Simulation summary

| formula | case | theory | remark | quadrupole coupling C_Q of ¹⁷O [MHz] |
|---|---|---|---|---|
| a-InGaZnO₄ (cooling rate 3 K/ps) | O atom (bonded to 2 In, 1 Ga and 1 Zn; 3.86 Å from the defect) (the higher in coupling of 2 such) at interstitial H (charge +1; as a hydroxyl; nearest metals Ga at 2.3 Å, Ga at 2.4 Å, In at 2.6 Å, Ga at 3.0 Å and Ga at 3.0 Å) | HSE06 on r2SCAN geometries | such values missed their lab check; a learned potential made the glass; the sign means little, as η is near 1 | 2.65 |